Within transition-state theory on optB88-vdW//r2SCAN+rVV10, the reaction HfCl4 → HfCl3* + Cl* at a full inhibitor layer of butanoic acid (bound by nPrCOOH → C4H7O2* + ½ H2; 6.3 per nm²) on bare Ru(0001) (1.57 nm² cell, gas at 10 Pa) (remark: not checked against measurements; from a constrained structure, not a true saddle; the final products' energy is unknown; the inhibitors move aside, over an unknown barrier; with estimated vibrations) is found to have a log₁₀ of the net reaction rate per surface site (s⁻¹) at 150 °C, side reactions ignored of -35.9, a log₁₀ of the net reaction rate per surface site (s⁻¹) at 250 °C, side reactions ignored of -29.1 and a log₁₀ of the net reaction rate per surface site (s⁻¹) at 350 °C, side reactions ignored of -24.5.
the Σ29 (730)[001] symmetric tilt grain boundary in bcc Fe was studied in RPBE (remark: not checked against measurements), where its work of separation of the interface equals 2.90 J m-2.
an isolated pair of neutral Be and Ni atoms (lowest electronic state found, relative to the separate atoms) was studied in scalar-relativistic Hartree-Fock (remark: not checked against measurements), where its pair interaction energy at an interatomic distance of 0.35 Å equals 635.9 eV, its pair interaction energy at an interatomic distance of 0.4 Å equals 452.2 eV, its pair interaction energy at an interatomic distance of 0.45 Å equals 331.9 eV, its pair interaction energy at an interatomic distance of 0.5 Å equals 247.8 eV, its pair interaction energy at an interatomic distance of 0.6 Å equals 140.2 eV and its pair interaction energy at an interatomic distance of 0.7 Å equals 80.87 eV.
the aqueous cleavage of the Si-O bond of Si(OSiH3)2(CH3)-OSiH3 (a cluster model of a low-k organosilicate) by HF2⁻ with NH4⁺ (3 further explicit waters, etchant at 1 mol/L, its parts already together, associative path) was studied in ωB97M-V/SMD//B3LYP-D4 (remark: this method missed its lab check; in ωB97M-V/SMD it lies below a neighboring minimum, so is no barrier from that side), where its ΔG$_{TS1}$ relative to the sum of the isolated reactants (Si–F bond making, T = 25 °C) equals 62.3 kJ/mol and its ΔG(TS2, Si–O cleavage + H transfer) vs. separated reactants at 25 °C equals 62.9 kJ/mol.
the third transition state in the aqueous cleavage of the Si-O bond of Si(OH)-O at a corner of the prism Si6O9, on the edge between its two triangles, whose other corners bear H (a cluster model of SiO2) by water (3 further explicit waters, in pure water, associative path; at this point: Si-O breaks and 2 H transfers) was studied in ωB97M-V/SMD//B3LYP-D4, where its Si–O(leaving group) Wiberg bond index equals 0.31, its IAO net charge q(Si) of the central atom equals 1.87 e and its IAO charge on the leaving O equals -0.95 e.
Within PW6B95-D3(BJ)//ωB97X-D3(BJ), the gas-phase reaction Al(CH3CH(CH3)O)(CH3)2 + Si(OH)(NH2)3 → Al(CH3CH(CH3)O)(OSi(NH2)3)(CH3) + CH4 (second reactant: a molecular model of a silanol on nitride; surface modeled: silicon nitride) (remark: not checked against measurements) is found to have an activation enthalpy at 298 K relative to the separated reactants on the singlet surface of -31.0 kJ/mol.
Within r2SCAN-D4//ωB97X-D3(BJ), e + MoCl$_5$(NH$_2$) → Cl + MoCl$_4$(NH$_2$)+ + 2e (dissociative ionization, gas phase) (remark: not checked against measurements) is found to have a thermodynamic energy threshold E$_{thr}$ at 0 K of 10.11 eV.
Within rev-vdW-DF2//r2SCAN+rVV10, the reaction Cl* + SiH2Cl2 → H* + SiHCl3 on chlorine-passivated Si$_{0.5}$Ge$_{0.5}$(100)-(2×1) surface with a single Cl on every dimer atom (cell footprint 1.22 nm²) (remark: not checked against measurements; one random arrangement of the alloy) is found to have an energy of the adsorbed products relative to the separated reactants of -0.53 eV, a ΔE$_{rxn}$ (separated reactants → separated products) of -0.25 eV and an energy required to desorb the gaseous product of 0.28 eV.
a single Mo atom adsorbed on clean ZrN(100) was studied in RPBE (remark: the same calculation in r2SCAN+rVV10 missed its lab check on barriers; the program warned about an electronic state), where its adatom migration barrier for hopping in the most favourable direction equals 1.320 eV.
Ir_6 on clean TiN(100) (no chemical reaction with the support) was studied in PBEsol (remark: the same calculation in r2SCAN+rVV10 missed its lab check; a larger cell may hold a lower, longer shape), where its energy of the heaped or upright form less the flat-lying form equals -0.86 eV.
S on O's site in monoclinic ZrO2 (P21/c) (on the O site with 3 Zr neighbours at a mean 2.09 Å, net spin 0 μB at charge +6 and 1 μB at charge +5, in a metastable form at charge +6) was studied in HISS (remark: it has rearranged away from the named sites; one charge is never the lowest (negative U); an unsure charge correction; such values missed their lab check), where its Franck–Condon relaxation energy in charge state +6 after a vertical transition from charge state +5 equals 3.58 eV and its Franck–Condon relaxation energy in charge state +5 after a vertical transition from charge state +6 equals 2.42 eV.
The reaction [C4H7O]* + Hf(NMe2)4 → NMe2* + [C4H7O]Hf(NMe2)3* (Hf(NMe2)4 = tetrakis(dimethylamido)hafnium) at a full inhibitor layer of butanal (bound by butanal → C4H7O* + ½ H2; 5.9 per nm²), less one molecule per cell, on clean molybdenum (110) surface (1.54 nm² supercell, gas pressure 10 Pa) was studied in transition-state theory on optB88-vdW//r2SCAN+rVV10 (remark: not checked against measurements; from a constrained structure, not a true saddle; the final products' energy is unknown; with estimated vibrations), where its log₁₀ of the net reaction rate per surface site (s⁻¹) at 150 °C, side reactions ignored equals -44.5, its log₁₀ of the net reaction rate per surface site (s⁻¹) at 250 °C, side reactions ignored equals -37.2 and its log₁₀ of the net reaction rate per surface site (s⁻¹) at 350 °C, side reactions ignored equals -32.2.
Within r2SCAN, an O atom (bonded to 1 Ga and 2 Zn at 1.82 to 1.96 Å) in a-InGaZnO$_4$ at a low density of 5.24 g/cm³ (pristine, quenched model 3) (remark: such values missed their lab check; a learned potential made the glass) is found to have a ¹⁷O NMR quadrupolar coupling parameter C_Q of 4.53 MHz and a quadrupolar asymmetry parameter η$_Q$ of 0.46.
Ruddlesden-Popper Sr4Ti3O10 ((001) film at 0% biaxial strain, space group Cmce) was studied in r2SCAN+rVV10 (remark: not checked against measurements; its symmetry isn't settled), where its elastic strain energy relative to the stress-free state equals 0.0 meV per formula unit and its average in-plane stress (tensile positive) equals 0.0 GPa.
A surface Co atom (bonded to 9 Co, and to Cl of the adsorbate; 0.1 Å above the adsorbate-free surface's top heavy atom; one of 7 alike) beside reacted Si2Cl6 (split into Cl3Si2 (on Co) and 3 × Cl (on Co)) on adsorbate-free Co(0001) (areal coverage of 1.19 per square nanometer) was studied in r2SCAN ΔSCF on r2SCAN+rVV10 geometries (remark: its lab check passed, but had no case like this; other products may be lower; about the mean of a spin-split line), where its Co 2p3/2 chemical shift referenced to the substrate's own Co 2p3/2 line equals -0.20 eV, its ΔBE_initial(Co 2p3/2) vs. substrate peak equals -0.09 eV and its final-state contribution to the Co 2p3/2 core-level shift relative to the substrate peak equals -0.11 eV.
Within r2SCAN, dissolved Fe in TiSi2 (Fddd) (rich limits set by the pure elements or spontaneous vacancies, ignoring other compounds) (remark: this method missed its lab check; this route is in doubt) is found to have an equilibrium activation energy for diffusion by the Ti vacancy mechanism, relative to its most stable site (Ti-rich limit) of 9.02 eV and a Si-rich equilibrium activation enthalpy of diffusion via V_Ti, with its most stable site as the zero of energy of 6.09 eV.